Simulation summary

## PtCoSi4 [R-3m]
MACE-MPA-0 (machine-learned potential) results
heat of formation: -0.44 eV/atom

## tetragonal GeSn2Zn3O6 [P4mm, tetragonal], at p = 3 GPa
r2SCAN+rVV10 results
(V − V_0)/V_0: -7.021 %

## orthorhombic ZrCrP [Pnma, orthorhombic]
r²SCAN results
heat of formation: -1.02 eV/atom

## Cs2LaRuO6 [Fm-3m]
BEEF-vdW results
mean atomic volume: 16.9 Å3/atom

## Sc2Zn [I4/mmm]
AM05 results
heat of formation: -0.22 eV/atom

## tetragonal CaZr4N5 [I4/m, tetragonal]
r2SCAN+rVV10 results
mean atomic volume: 12.3 Å3/atom

## Cd5HgSSe5 [P3m1]
HSE06 results
calculated smallest valence-to-conduction band gap at the same k-point: 1.198 eV
median optical excitation energy: 5.559 eV

## orthorhombic Pb5Sn2Te7 [Immm, orthorhombic]
r²SCAN results
remark: doubtful
average electron effective mass: 0.14 mₑ

## CrSi2 [Fddd], +2.25% shear strain between [010] and [100]
HSE06 results
calculated smallest valence-to-conduction band gap at the same k-point: 1.075 eV
median optical excitation energy: 4.165 eV
strain-induced change in total energy: 3.496 meV/atom
shearing stress (τ): 4.381 GPa
experiment: unstrained CrSi2 (P6222): smallest direct gap = 0.67 eV (optical absorption)

## ZrTiPd2Si2 [P-4m2]
SevenNet-l3i5 (machine-learned potential) results
Hill-averaged shear modulus G_H: 36.05 GPa
polycrystalline Young's modulus (Hill): 99.44 GPa
second-order elastic constant C11: 189.5 GPa
second-order elastic constant C12: 107.7 GPa
second-order elastic constant C13: 117.8 GPa
second-order elastic constant C33: 171.2 GPa

## trigonal Mg3SSe2 [P3m1, trigonal]
PBEsol results
directionally averaged hole effective mass (harmonic mean): 0.771 mₑ
Hill-averaged shear modulus G_H: 15.40 GPa
polycrystalline Young's modulus (Hill): 41.97 GPa
second-order elastic constant C11: 73.83 GPa
second-order elastic constant C12: 43.55 GPa

## hexagonal TaW3S8 [P-6m2, hexagonal]
HSE06 results
remark: doubtful: it includes the strain energy of another functional's geometry
heat of formation: -0.92 eV/atom

## trigonal V3CoNi2Si3 [P3m1, trigonal]
PBEsol results
mean atomic volume: 13.2 Å3/atom

## tetragonal Mn5SeTe4 [I-4m2, tetragonal]
TM results
remark: not the ground state
magnetic moment per atom: 2.50 Bohr magnetons per atom

## C4H12Br4CuN2 [C2/c]
r2SCAN+D4 results
largest local magnetic moment (spin contribution): 0.499 Bohr magnetons

## MgZn3S3Te [P3m1]
SCAN results
remark: doubtful: it includes the strain energy of another functional's geometry
heat of formation: -0.95 eV/atom

## Pb4Zn3Te7 [R3m]
rMS-RPBEl results
remark: doubtful: it includes the strain energy of another functional's geometry
heat of formation: -0.23 eV/atom

## rhombohedral Fe2BiNbO6 [R3, rhombohedral]
HLE17 results
largest local magnetic moment (spin contribution): 3.633 Bohr magnetons

## tetragonal VRuCoGa [P4mm, tetragonal]
HSE06 results
near-Fermi-level density of states (DOS, window half-width ≈ 0.2 eV): 0.342 states/eV per atom
DOS spin polarization near E_F: 83.33 %
Hill-averaged shear modulus G_H: 97.51 GPa
polycrystalline Young's modulus (Hill): 249.0 GPa
second-order elastic constant C11: 308.8 GPa
second-order elastic constant C12: 141.6 GPa

## rhombohedral Sb6GaP4As3 [R3m, rhombohedral], fixed In6GaP4As3 cell
PBEsol results
near-Fermi-level density of states (DOS, window half-width ≈ 0.4 eV): 0.508 states/eV per atom

## orthorhombic CoNiCu3 [Imm2, orthorhombic]
PBEsol results
heat of formation: 0.06 eV/atom

## monoclinic C13H10N4O5 [C2, monoclinic], (010) plane strained biaxially by -1.5%
r2SCAN+D3(BJ) results
strain-induced change in total energy: 0.533 meV/atom
mean biaxial stress (tension positive): -0.614 GPa

## VMo6Cr [Cmmm]
r²SCAN results
mean atomic volume: 14.8 Å3/atom

## rhombohedral Nb4Mo2Co7 [R3m, rhombohedral], (0001) plane strained biaxially by +3.6%
PBEsol results
lattice parameter along the a axis: 4.938 Å
unit-cell edge length c: 24.90 Å
density: 9.248 g cm⁻³
average nearest-neighbour interatomic distance: 2.465 Å
minimum first-shell coordination distance d_min of Nb: 2.501 Å
distance from niobium to the furthest atom in its first coordination sphere: 3.114 Å